gaseous IrI(CO)3, name: tricarbonyliodoiridium
functional: binary-encounter-Bethe (BEB) theory on Hartree-Fock orbitals with an ωB97M-V threshold
remark: not checked against measurements; Hartree-Fock's electronic state may differ from DFT's
total electron-impact ionization cross section at 10 eV: 0.461 Å²
total electron-impact ionization cross section at 12 eV: 1.59 Å²
total electron-impact ionization cross section at 15 eV: 3.83 Å²
total electron-impact ionization cross section at 20 eV: 6.96 Å²
total electron-impact ionization cross section at 30 eV: 12.2 Å²
total electron-impact ionization cross section at 50 eV: 16.5 Å²

gaseous Sb(SiH3)3, name: tris(silyl)antimony
functional: binary-encounter-Bethe (BEB) theory on Hartree-Fock orbitals with an ωB97M-V threshold
remark: not checked against measurements
total electron-impact ionization cross section at 10 eV: 0.343 Å²
total electron-impact ionization cross section at 12 eV: 1.63 Å²
total electron-impact ionization cross section at 15 eV: 4.27 Å²
total electron-impact ionization cross section at 20 eV: 8.91 Å²
total electron-impact ionization cross section at 30 eV: 14.8 Å²
total electron-impact ionization cross section at 50 eV: 18.0 Å²

gaseous WF4Cl, name: chlorotetrafluorotungsten
functional: binary-encounter-Bethe (BEB) theory on Hartree-Fock orbitals with an ωB97M-V threshold
remark: not checked against measurements; Hartree-Fock's electronic state may differ from DFT's
total electron-impact ionization cross section at 10 eV: 0.0263 Å²
total electron-impact ionization cross section at 12 eV: 0.132 Å²
total electron-impact ionization cross section at 15 eV: 0.349 Å²
total electron-impact ionization cross section at 20 eV: 1.47 Å²
total electron-impact ionization cross section at 30 eV: 4.54 Å²
total electron-impact ionization cross section at 50 eV: 7.83 Å²

gaseous SnS2, name: tin disulfide
functional: binary-encounter-Bethe (BEB) theory on Hartree-Fock orbitals with an ωB97M-V threshold
remark: not checked against measurements
total electron-impact ionization cross section at 10 eV: 0.0980 Å²
total electron-impact ionization cross section at 12 eV: 1.08 Å²
total electron-impact ionization cross section at 15 eV: 3.29 Å²
total electron-impact ionization cross section at 20 eV: 6.29 Å²
total electron-impact ionization cross section at 30 eV: 9.54 Å²
total electron-impact ionization cross section at 50 eV: 11.4 Å²

gaseous SeS, name: selenium monosulfide
functional: binary-encounter-Bethe (BEB) theory on Hartree-Fock orbitals with an ωB97M-V threshold
remark: not checked against measurements
total electron-impact ionization cross section at 10 eV: 0.172 Å²
total electron-impact ionization cross section at 12 eV: 0.863 Å²
total electron-impact ionization cross section at 15 eV: 2.16 Å²
total electron-impact ionization cross section at 20 eV: 4.13 Å²
total electron-impact ionization cross section at 30 eV: 6.39 Å²
total electron-impact ionization cross section at 50 eV: 7.77 Å²

gaseous GeI3, name: triiodogermyl radical
functional: binary-encounter-Bethe (BEB) theory on Hartree-Fock orbitals with an ωB97M-V threshold
remark: not checked against measurements
total electron-impact ionization cross section at 10 eV: 0.266 Å²
total electron-impact ionization cross section at 12 eV: 1.96 Å²
total electron-impact ionization cross section at 15 eV: 5.74 Å²
total electron-impact ionization cross section at 20 eV: 10.7 Å²
total electron-impact ionization cross section at 30 eV: 15.9 Å²
total electron-impact ionization cross section at 50 eV: 18.7 Å²

gaseous GeCl2(thf), name: dichloro(tetrahydrofuran)germanium
functional: binary-encounter-Bethe (BEB) theory on Hartree-Fock orbitals with an ωB97M-V threshold
remark: not checked against measurements
total electron-impact ionization cross section at 10 eV: 0.175 Å²
total electron-impact ionization cross section at 12 eV: 0.709 Å²
total electron-impact ionization cross section at 15 eV: 2.85 Å²
total electron-impact ionization cross section at 20 eV: 7.28 Å²
total electron-impact ionization cross section at 30 eV: 13.8 Å²
total electron-impact ionization cross section at 50 eV: 19.3 Å²

gaseous BCl(OMe), name: chloro(methoxo)boron
functional: binary-encounter-Bethe (BEB) theory on Hartree-Fock orbitals with an ωB97M-V threshold
remark: not checked against measurements
total electron-impact ionization cross section at 10 eV: 0.199 Å²
total electron-impact ionization cross section at 12 eV: 0.411 Å²
total electron-impact ionization cross section at 15 eV: 1.10 Å²
total electron-impact ionization cross section at 20 eV: 2.88 Å²
total electron-impact ionization cross section at 30 eV: 5.73 Å²
total electron-impact ionization cross section at 50 eV: 8.24 Å²

gaseous FeCl2(CO)2, name: dicarbonyldichloroiron
functional: binary-encounter-Bethe (BEB) theory on Hartree-Fock orbitals with an ωB97M-V threshold
remark: not checked against measurements; Hartree-Fock's electronic state may differ from DFT's
total electron-impact ionization cross section at 10 eV: 0.0864 Å²
total electron-impact ionization cross section at 12 eV: 0.447 Å²
total electron-impact ionization cross section at 15 eV: 2.08 Å²
total electron-impact ionization cross section at 20 eV: 4.68 Å²
total electron-impact ionization cross section at 30 eV: 8.96 Å²
total electron-impact ionization cross section at 50 eV: 12.9 Å²

gaseous PCl2(NEt2), name: dichloro(diethylamino)phosphine
functional: binary-encounter-Bethe (BEB) theory on Hartree-Fock orbitals with an ωB97M-V threshold
remark: not checked against measurements
total electron-impact ionization cross section at 10 eV: 0.175 Å²
total electron-impact ionization cross section at 12 eV: 0.729 Å²
total electron-impact ionization cross section at 15 eV: 2.53 Å²
total electron-impact ionization cross section at 20 eV: 7.28 Å²
total electron-impact ionization cross section at 30 eV: 14.3 Å²
total electron-impact ionization cross section at 50 eV: 20.3 Å²

gaseous AlFCl, name: chlorofluoroaluminium
functional: binary-encounter-Bethe (BEB) theory on Hartree-Fock orbitals with an ωB97M-V threshold
remark: not checked against measurements
total electron-impact ionization cross section at 10 eV: 0.122 Å²
total electron-impact ionization cross section at 12 eV: 0.372 Å²
total electron-impact ionization cross section at 15 eV: 1.03 Å²
total electron-impact ionization cross section at 20 eV: 2.53 Å²
total electron-impact ionization cross section at 30 eV: 4.65 Å²
total electron-impact ionization cross section at 50 eV: 6.31 Å²

gaseous AlMe3(PH3), name: trimethyl(phosphine)aluminium
functional: binary-encounter-Bethe (BEB) theory on Hartree-Fock orbitals with an ωB97M-V threshold
remark: not checked against measurements
total electron-impact ionization cross section at 10 eV: 0.294 Å²
total electron-impact ionization cross section at 12 eV: 1.13 Å²
total electron-impact ionization cross section at 15 eV: 2.94 Å²
total electron-impact ionization cross section at 20 eV: 7.30 Å²
total electron-impact ionization cross section at 30 eV: 12.9 Å²
total electron-impact ionization cross section at 50 eV: 17.0 Å²

gaseous SiF3(OPh), name: trifluoro(phenoxy)silane
functional: binary-encounter-Bethe (BEB) theory on Hartree-Fock orbitals with an ωB97M-V threshold
remark: not checked against measurements
total electron-impact ionization cross section at 10 eV: 0.187 Å²
total electron-impact ionization cross section at 12 eV: 0.833 Å²
total electron-impact ionization cross section at 15 eV: 1.85 Å²
total electron-impact ionization cross section at 20 eV: 4.33 Å²
total electron-impact ionization cross section at 30 eV: 9.64 Å²
total electron-impact ionization cross section at 50 eV: 15.0 Å²

gaseous InH3(NMe3), name: trihydrido(trimethylamine)indium
functional: binary-encounter-Bethe (BEB) theory on Hartree-Fock orbitals with an ωB97M-V threshold
remark: not checked against measurements
total electron-impact ionization cross section at 10 eV: 0.184 Å²
total electron-impact ionization cross section at 12 eV: 1.06 Å²
total electron-impact ionization cross section at 15 eV: 2.49 Å²
total electron-impact ionization cross section at 20 eV: 5.68 Å²
total electron-impact ionization cross section at 30 eV: 10.5 Å²
total electron-impact ionization cross section at 50 eV: 14.5 Å²

gaseous AsMe, name: methylarsenic
functional: binary-encounter-Bethe (BEB) theory on Hartree-Fock orbitals with an ωB97M-V threshold
remark: not checked against measurements
total electron-impact ionization cross section at 10 eV: 0.427 Å²
total electron-impact ionization cross section at 12 eV: 1.13 Å²
total electron-impact ionization cross section at 15 eV: 2.18 Å²
total electron-impact ionization cross section at 20 eV: 3.88 Å²
total electron-impact ionization cross section at 30 eV: 6.01 Å²
total electron-impact ionization cross section at 50 eV: 7.34 Å²

gaseous SeMe(SMe), name: (methanethiolato)(methyl)selenium
functional: binary-encounter-Bethe (BEB) theory on Hartree-Fock orbitals with an ωB97M-V threshold
remark: not checked against measurements
total electron-impact ionization cross section at 10 eV: 0.455 Å²
total electron-impact ionization cross section at 12 eV: 1.40 Å²
total electron-impact ionization cross section at 15 eV: 3.12 Å²
total electron-impact ionization cross section at 20 eV: 6.25 Å²
total electron-impact ionization cross section at 30 eV: 10.4 Å²
total electron-impact ionization cross section at 50 eV: 13.5 Å²